Calculated properties

AlAs, Pd migration by the interstitial mechanism, zinc-blende, charge 0 by RPA+ on HSE06's orbitals (remark: The lowest form's or the saddle's largest moves, in the smaller cell and then in HSE06, add up to over 0.8 Å, so HSE06's value is less sure) => migration barrier (in all three dimensions) 0.13 eV
TaW8Mo3 in C2/m, (20-1) surface, ending in half a plane of W over W, W, W, Mo and W by r2SCAN => work function 4.15 eV
MAX-phase Ti<sub>2</sub>GaC, (10-10) surface, top layer Ti<sub>2</sub>Ga, then 2 C by r2SCAN => outer atoms move out from slab middle (Ti) -0.19 Å, outer atoms move out from slab middle (Ga) -0.45 Å
YTi<sub>2</sub>O<sub>5</sub> in Pmmn by r2SCAN => nearest neighbours (Ti–O) 1.77 Å, nearest neighbours (Y–O) 2.30 Å
fcc Ni in Fm-3m, Zr–vacancy pair moving on the Ni sublattice by r2SCAN => migration barrier (in all three dimensions) 1.42 eV, top of the highest hop in which the guest moves 0.18 eV, activation energy of diffusion 2.45 eV, vacancy formation energy 1.52 eV, solute-vacancy binding energy (positive if they attract) 0.48 eV
CsOH·3H2O in P21/c, interstitial Li, in the growth that favours it most by r2SCAN+rVV10 with HSE06 band edges (remark: further charges may be stable) => formation energy with Fermi level in mid gap 0.80 eV
olivine-type CaYGaO<sub>4</sub>, (301) surface, top layer O, then O and Ga by r2SCAN => outer atoms move out from slab middle (O) -0.14 Å
monoclinic Nb6C5 in C2/m, (131) surface, ending in Nb6C5 over Nb6C5 by r2SCAN => work function 3.66 eV